cubic ZnS(110)/Si2N2O(110) junction by r2SCAN+rVV10 with HSE06 band edges → valence band lineup (ZnS measured from Si2N2O) 0.264 eV, conduction band lineup (ZnS measured from Si2N2O) -2.98 eV
junction between AgNbO3 and CaSnO3, (001) orientation, at the in-plane lattice constant of SrTiO3 by a dielectric-dependent hybrid with spin–orbit coupling → valence band lineup (AgNbO3 measured from CaSnO3) 1.65 eV, calculated E_g(AgNbO3) 2.18 eV, calculated E_g(CaSnO3) 5.19 eV